Simulation summary

reaction C2* → 2 C* on Al/Co-terminated CoAl(110) precovered with 3.3 I per nm², 0.91 nm² cell by rev-vdW-DF2 (remark: the barrier may be too high, as the path starts above the reactants' lowest state; the saddle has no imaginary mode on a rigid slab; the surface itself rearranges) → C-C distance in the transition state (breaking bond) 1.97 Å, zero-point correction to the forward barrier -0.03 eV
dissociation step *CH2C → *CH2 + *C on the (100) facet of Rh by rev-vdW-DF2 (remark: further bonds break past the saddle) → C-C distance in the transition state (breaking bond) 1.79 Å, magnitude of the transition state's imaginary frequency (rigid slab) 461 cm-1, net Bader charge on the adsorbate in the transition state -0.55 e, zero-point correction to the forward barrier -0.09 eV
the reaction CHCHCCHCCHCH* → CHCHCCHC* + C2H2* on Al/Cu-terminated η2-CuAl(001) (axes b < c < a) by rev-vdW-DF2 → C-C distance in the transition state (breaking bond) 2.32 Å, magnitude of the transition state's imaginary frequency (rigid slab) 238 cm-1, net Bader charge on the adsorbate in the transition state -3.82 e, zero-point correction to the forward barrier -0.10 eV
splitting of CHCO* into co-products CH* and CO* on the (100) face of iridium by rev-vdW-DF2 → C-C distance in the transition state (breaking bond) 1.86 Å, magnitude of the transition state's imaginary frequency (rigid slab) 697 cm-1, net Bader charge on the adsorbate in the transition state -0.47 e, zero-point correction to the forward barrier -0.08 eV
decomposition CH3C(C)CH* → CH3CC* + CH* on θ-CuAl2(101) with Al/Cu termination by rev-vdW-DF2 → C-C distance in the transition state (breaking bond) 2.13 Å, magnitude of the transition state's imaginary frequency (rigid slab) 298 cm-1, net Bader charge on the adsorbate in the transition state -3.70 e, zero-point correction to the forward barrier -0.09 eV
reaction C2H6* → 2 CH3* on Sc/Si-terminated ScSi(010) (axes c < a < b) by rev-vdW-DF2 → C-C distance in the transition state (breaking bond) 2.12 Å, magnitude of the transition state's imaginary frequency (rigid slab) 546 cm-1, net Bader charge on the adsorbate in the transition state -0.60 e, zero-point correction to the forward barrier -0.18 eV